formula & system & functional & remark & result \\
\hline
monoclinic HfO$_{2}$(-111) hydroxylated to 2.3 bridged and 2.3 terminal OH groups/nm² & C atom (bonded to H and 2 C, and to Hf of the surface) of intact adsorbed MgCp2, adsorbed at a surface density of 0.76 × 10¹⁴ per cm² & r2SCAN on r2SCAN+rVV10 geometries & partly dissociated, with a bond stretched by over 18% & Bader charge of C (ground state) -0.27 e; Bader charge of C (with the core hole, counting its charge) -1.32 e; adsorbate's gain of Bader electrons with the core hole (which overstates the charge transfer) 0.19 \\
gaseous ethylmethylamine (HNEtMe) & C atom (bonded to 2 H, N and C), isolated-molecule calculation & r2SCAN on r2SCAN+rVV10 geometries & - & Bader charge of C (ground state) 0.43 e; Bader charge of C (with the core hole, counting its charge) -0.73 e \\
gaseous tetramethoxozirconium (Zr(OMe)4) & C atom (bonded to 3 H and O; one of 4 alike), isolated molecule & r2SCAN on r2SCAN+rVV10 geometries & - & Bader charge of C (ground state) 0.55 e; Bader charge of C (with the core hole, counting its charge) -0.51 e \\
clean C54 TiSi$_{2}$(001) surface & C atom (bonded to 3 H and N; one of 6 alike) of intact adsorbed HfCp(NMe2)3, adsorbed at a surface density of 0.64 × 10¹⁴ per cm² & r2SCAN on r2SCAN+rVV10 geometries & the thin slab distorts; the surface is metastable, as it has a lower form; partly dissociated, with a bond stretched by over 18% & Bader charge of C (ground state) 0.44 e; range of the initial-state C 1s shifts over the like atoms (highest less lowest) 0.31 eV \\
clean (0001) surface of β-Si$_{3}$N$_{4}$ & C atom (in CH3; bonded to 3 H, and to Si of the surface) of reacted SiMe3(NMe2) (split into C4H11NSi (on N and Si), H (on N) and CH3 (on Si)), adsorbed at a surface density of 0.67 × 10¹⁴ per cm² & r2SCAN on r2SCAN+rVV10 geometries & the surface is metastable, as it has a lower form; other products may be lower & Bader charge of C (ground state) -0.82 e; Bader charge of C (with the core hole, counting its charge) -1.46 e; adsorbate's gain of Bader electrons with the core hole (which overstates the charge transfer) 0.27 \\
(2×2)-O/Ru(0001) (0.25 ML, hcp hollow) & C atom (bonded to 3 H and C) of intact adsorbed acetic acid, adsorbed at a surface density of 0.99 × 10¹⁴ per cm² & r2SCAN on r2SCAN+rVV10 geometries & - & Bader charge of C (ground state) 0.05 e \\
clean (110) surface of tungsten & C atom (bonded to 3 H and Si; one of 3 alike) of intact adsorbed SiMe3(NMe2), adsorbed at a surface density of 0.88 × 10¹⁴ per cm² & r2SCAN on r2SCAN+rVV10 geometries & - & Bader charge of C (ground state) -0.66 e \\
clean RuAl(110) & C atom (bonded to H and 2 C, and to 2 Ru of the surface; one of 2 alike) of intact adsorbed MgCp2, adsorbed at a surface density of 1.00 × 10¹⁴ per cm² & r2SCAN on r2SCAN+rVV10 geometries & partly dissociated, with a bond stretched by over 18%; at best metastable, as a reacted form is lower & Bader charge of C (ground state) -0.20 e; Bader charge of C (with the core hole, counting its charge) -1.13 e; adsorbate's gain of Bader electrons with the core hole (which overstates the charge transfer) 0.71 \\